{"formula": "(110)-oriented WNi surface", "sg": "P4/mmm, no. 123", "case": "7.5 Å thick", "xc": "PBEsol", "average nearest-neighbor distance ⟨d_NN⟩ [angstrom]": 2.519, "extent of the slab's atomic coordinates along the surface normal [angstrom]": 5.493, "shortest nearest-neighbor distance [angstrom]": 2.480}
{"formula": "SnSiO4", "case": "(010) film, about 9 Å thick ({100} on the underlying tetragonal axes), with Se for the outermost O", "xc": "PBEsol", "average nearest-neighbor distance ⟨d_NN⟩ [angstrom]": 1.881, "thickness excluding van der Waals radii [angstrom]": 11.29, "first-neighbor distance from a substitutional site to the film's host atoms [angstrom]": 2.306}
{"formula": "(11-20)-oriented Al2PAs surface", "sg": "P3m1, no. 156", "case": "6.0 Å thick", "xc": "PBE", "average nearest-neighbor distance ⟨d_NN⟩ [angstrom]": 2.375, "extent of the slab's atomic coordinates along the surface normal [angstrom]": 4.494, "shortest nearest-neighbor distance [angstrom]": 2.321}
{"formula": "(110)-oriented AlSb surface", "case": "10.9 Å thick", "xc": "PBEsol", "average nearest-neighbor distance ⟨d_NN⟩ [angstrom]": 2.658, "extent of the slab's atomic coordinates along the surface normal [angstrom]": 9.242, "shortest nearest-neighbor distance [angstrom]": 2.637}